DFT results

According to PBEsol, BiSb3S4O4 in Amm2 has a V/N of 17 A^3/atom.